Calculated properties

| Crystal | Symmetry | Functional | Shear modulus (Hill average) [GPa] | Young's modulus (Hill average) [GPa] |
|---|---|---|---|---|
| orthorhombic Al4PAsSb2 | Ama2, orthorhombic | MACE-MPA-0 (machine-learned potential) | 31.86 | 82.34 |